We ran DFT (r2SCAN) on Ca$_2$MgNi$_2$O$_6$ (space group Amm2) (remark: doubtful: the cell and its end members may not have kept one structure) and found that its Ca$_3$Ni$_2$O$_6$–Mg$_3$Ni$_2$O$_6$ mixing energy (I4/mmm endmembers as reference) is 2.662 meV per atom.